| formula | space group | case | theory | remark | shortest W–Si bond length at peak stress among bonds present in the unstrained crystal [Å] | length of the longest original W–Si bond at the stress maximum [Å] | smallest silicon–silicon separation at maximum stress between atoms that were neighbours at zero strain [Å] | d_max(Si–Si) at peak stress over the neighbour pairs of the undeformed lattice [Å] |
|---|---|---|---|---|---|---|---|---|
| tetragonal tungsten disilicide (WSi2) | #139 | C11b crystal, shear plane (011), shear direction [100], cell otherwise free to relax | r2SCAN meta-GGA | past the first instability in r2SCAN | 2.48 | 2.96 | 2.46 | 2.86 |